Calculated properties

[PW91] PbGe3Si2N8 (Pm), -2.4% uniaxial strain along [010]: electron band mass = 0.35 mₑ
[DFT-PBE] InGa5N6 (No. 146), -0.8% isotropic strain within the (11-20) plane: electron band mass = 0.13 mₑ
[DFT-r2SCAN] NaLiTa2O6 (No. 155), +4.5% uniaxial strain parallel to [1-100] (remark: doubtful): electron band mass = 0.59 mₑ
[PBE+D3] Al2SeS (P-6m2): electron band mass = 0.77 mₑ
[revPBE] SnC7 (P-43m) (remark: doubtful): electron band mass = 1.34 mₑ
[vdW-DF-cx] h-BN (P63/mmc), +2.4% biaxial strain in the (0001) plane, other dimensions held: electron band mass = 0.43 mₑ
[DFT-PBEsol] Ge3Si3N8 (No. 6), -3% [001] uniaxial strain, lateral dimensions fixed: electron band mass = 0.38 mₑ
[GFN1-xTB (tight binding)] GeSi2N4 (No. 6), (100)-plane biaxial strain: +1%, cell clamped out of plane (remark: doubtful): electron band mass = 0.81 mₑ